With PBEsol on HSE06 geometries, we obtain for the vacancy-Mg pair (V_O–Mg_Al) in α-Al₂O₃ (charge 0, spin 1/2, about C1 symmetry, nucleus: Al with 5 O at 1.79 to 1.98 Å, 3.72 Å from the atom with the most spin) (remark: the isotropic part lacks core polarization) a ²⁷Al isotropic hyperfine coupling constant of 44.2 MHz and a ²⁷Al anisotropic hyperfine constant b (A∥ = a + 2b) of 6.12 MHz.